According to r2SCAN with HSE06 band edges + a hydrogenic model with r2SCAN's band mass, the point defect H_{O} in indium gallium zinc oxide (ZnInGaO4) (R3m) (substitutional site 3a, first coordination shell 1 × Ga and 3 × Zn, average site-to-neighbour distance 1.98 Å) (remark: the host's gap may be too narrow; this method missed its lab check) has a (+/0) level relative to the valence band maximum of 3.00 eV and a (+/0) level's depth below the conduction band minimum of 0.03 eV.
At the DD-RSH-CAM level, the point defect Sn_{Te} in zinc-blende ZnTe (remark: spin-orbit coupling matters here, and is left out; a charge may not be stable) shows a (2+/+) level relative to the valence band maximum of 0.15 eV and a (2+/+) level's depth below the conduction band minimum of 2.65 eV.
At the r2SCAN+rVV10 with spin–orbit coupling level, freestanding monolayer β-antimonene with one adsorbed Cl atom (remark: such values missed their lab check) shows a (+/0) level relative to the valence band maximum of -0.21 eV, a (+/0) level's depth below the conduction band minimum of 1.44 eV, a charge-state transition energy E(+1/0) on the absolute vacuum scale of -5.01 eV, a (0/-) level relative to the valence band maximum of 0.37 eV, a (0/-) level's depth below the conduction band minimum of 0.86 eV and a charge-state transition energy E(0/-1) on the absolute vacuum scale of -4.43 eV.
According to hybrid DFT (HSE06), the point defect S_{O} in rhombohedral yttrium oxyfluoride (R-3m) (remark: a charge may not be stable; the carriers may be the host's own; the host's gap may be too narrow) has a (0/-) level relative to the valence band maximum of 6.05 eV, a (0/-) level's depth below the conduction band minimum of 0.57 eV, a (-/2-) level relative to the valence band maximum of 6.18 eV, a (-/2-) level's depth below the conduction band minimum of 0.45 eV, a (2-/3-) level relative to the valence band maximum of 6.45 eV and a (2-/3-) level's depth below the conduction band minimum of 0.18 eV.